DFT results

1. amorphous phase of In-Ga-Zn-O with 1:3:2 cation stoichiometry, Zn atom (neighbours O at 1.92, 1.94 and 2.09 Å; H at 1.66 Å; nearest metal Ga at 2.80 Å; 1.66 Å from the defect) at an O vacancy holding one H (charge 0; as H on metal; the missing O was bonded to 2 Ga and 1 Zn; nearest metals Ga at 1.7 Å, Ga at 1.8 Å, Zn at 2.0 Å, Ga at 3.5 Å and Zn at 3.6 Å): LAK on r²SCAN geometries (remark: not checked against measurements; a learned potential made the glass; the isotropic part lacks core polarization; this form is never the stable one in HSE06) a_iso(⁶⁷Zn) 11.8 MHz, ⁶⁷Zn hyperfine principal value (smallest in magnitude) 6.9 MHz, intermediate-magnitude ⁶⁷Zn A-tensor principal component 11.5 MHz, ⁶⁷Zn hyperfine tensor eigenvalue of greatest magnitude 17.0 MHz
2. amorphous In-Ga-Zn oxide (In:Ga:Zn = 1:3:6), Zn atom (neighbours O at 1.90, 1.92, 1.94 and 2.02 Å; nearest metal Zn at 3.04 Å; 2.38 Å from the defect) at an O vacancy (charge +1; the missing O was bonded to 1 Ga and 3 Zn; nearest metals Zn at 1.8 Å, Ga at 1.8 Å, Zn at 2.4 Å, Zn at 2.7 Å and Zn at 3.3 Å): DFT (r2SCAN) (remark: not checked against measurements; a learned potential made the glass; the isotropic part lacks core polarization; this form is never the stable one in HSE06) a_iso(⁶⁷Zn) -7.9 MHz, ⁶⁷Zn hyperfine principal value (smallest in magnitude) -6.3 MHz, intermediate-magnitude ⁶⁷Zn A-tensor principal component -7.7 MHz, ⁶⁷Zn hyperfine tensor eigenvalue of greatest magnitude -9.6 MHz
3. amorphous ternary oxide containing gallium and zinc in a mole ratio of 1 to 5, Zn atom (neighbours O at 1.98, 2.01 and 2.02 Å; nearest metal Zn at 2.58 Å; 1.64 Å from the defect) with the most spin in its sphere at an O vacancy (charge +1; the missing O was bonded to 4 Zn; nearest metals Zn at 1.6 Å, Zn at 2.1 Å, Zn at 2.7 Å, Zn at 2.7 Å and Ga at 3.2 Å): HSE06 on r²SCAN geometries (remark: not checked against measurements; a learned potential made the glass; the isotropic part lacks core polarization; this form is never the stable one in HSE06) a_iso(⁶⁷Zn) 317 MHz, ⁶⁷Zn hyperfine principal value (smallest in magnitude) 304 MHz, intermediate-magnitude ⁶⁷Zn A-tensor principal component 309 MHz, ⁶⁷Zn hyperfine tensor eigenvalue of greatest magnitude 339 MHz
4. amorphous ternary oxide containing gallium and zinc in a mole ratio of 5 to 1, Zn atom (neighbours O at 1.93, 1.97, 2.01, 2.18 and 2.37 Å; nearest metal Ga at 2.95 Å; 4.99 Å from the defect) at an O vacancy holding one H (charge 0; as H on metal; the missing O was bonded to 2 Ga and 1 Zn; nearest metals Ga at 1.9 Å, Ga at 2.0 Å, Zn at 2.3 Å, Ga at 3.2 Å and Ga at 3.3 Å): DFT (r2SCAN) (remark: not checked against measurements; a learned potential made the glass; it may ionize in a larger cell; the isotropic part lacks core polarization; this form is never the stable one in HSE06) a_iso(⁶⁷Zn) 25.8 MHz, ⁶⁷Zn hyperfine principal value (smallest in magnitude) 25.0 MHz, intermediate-magnitude ⁶⁷Zn A-tensor principal component 25.2 MHz, ⁶⁷Zn hyperfine tensor eigenvalue of greatest magnitude 27.1 MHz